Computed values

Crystal	System	Functional	Remark	Peak cross-section of the O K-edge absorption (1st of 3 peaks) [Mb]	Peak cross-section of the O K-edge absorption (2nd of 3 peaks) [Mb]	Peak cross-section of the O K-edge absorption (3rd of 3 peaks) [Mb]
a-InGaZnO4 (cooling rate 3 K/ps)	O atom (neighbours Ga at 1.81 Å (which has 4 O), Ga at 1.84 Å (4 O), Zn at 1.92 Å (4 O)), defect-free, quenched sample 4, 1 eV broadening, energy scale calibrated to ZnO's measured peak	r2SCAN with a full core hole	not checked against measurements; a learned potential made the glass	1.13	0.82	0.43